DFT results

Task: estimate the r2SCAN+rVV10 result for orthorhombic Zn3HgSe4 [Pmn2_1, No. 31].
Answer: pressure derivative of the band gap 48.8 meV/GPa, calculated band-gap deformation potential dE_g/d ln V -3.10 eV, calculated direct-gap volume deformation potential a_V -3.10 eV and bulk modulus (K) 63.6 GPa

Q: What does r2SCAN+U give for ZnCrO3 [C2/c]?
A: The pressure derivative of the band gap is -8.1 meV/GPa, the calculated band-gap deformation potential dE_g/d ln V is 1.43 eV, the calculated direct-gap volume deformation potential a_V is 1.38 eV, the slope of ln(magnetic moment) vs. ln(volume) is 0.51 and the bulk modulus (K) is 175 GPa.

Q: What does DFT-r2SCAN give for Sr3(BO3)2 [Pnnm]?
A: The pressure derivative of the band gap is 49.2 meV/GPa, the calculated band-gap deformation potential dE_g/d ln V is -4.17 eV, the calculated direct-gap volume deformation potential a_V is -4.17 eV and the bulk modulus (K) is 84.7 GPa.

Q: What does r2SCAN+rVV10 give for triclinic C12H13O9Rb [P-1, No. 2]?
A: The pressure derivative of the band gap is -73.2 meV/GPa, the calculated band-gap deformation potential dE_g/d ln V is 1.51 eV, the calculated direct-gap volume deformation potential a_V is 1.38 eV and the bulk modulus (K) is 20.7 GPa.

Task: estimate the DFT-r2SCAN result for monoclinic SrZrAs2O8 [C2/m, No. 12].
Answer: pressure derivative of the band gap 28.2 meV/GPa, calculated band-gap deformation potential dE_g/d ln V -1.30 eV, calculated direct-gap volume deformation potential a_V -1.30 eV and bulk modulus (K) 46.2 GPa

Task: estimate the r2SCAN+U result for monoclinic FeMg2SbO6 [P2_1/m, No. 11].
Answer: pressure derivative of the band gap 4.0 meV/GPa, calculated band-gap deformation potential dE_g/d ln V -0.70 eV, calculated direct-gap volume deformation potential a_V -0.82 eV, slope of ln(magnetic moment) vs. ln(volume) 0.04 and bulk modulus (K) 178 GPa

Q: What does DFT-r2SCAN give for orthorhombic LuSeO3Cl [Pnma, No. 62]?
A: The pressure derivative of the band gap is -55.5 meV/GPa, the calculated band-gap deformation potential dE_g/d ln V is 2.14 eV and the bulk modulus (K) is 38.6 GPa.

Q: What does DFT-r2SCAN give for Er2Si2O7 [P21/c] (remark: 4f levels left out)?
A: The pressure derivative of the band gap is 29.4 meV/GPa, the calculated band-gap deformation potential dE_g/d ln V is -4.43 eV, the calculated direct-gap volume deformation potential a_V is -4.48 eV and the bulk modulus (K) is 151 GPa.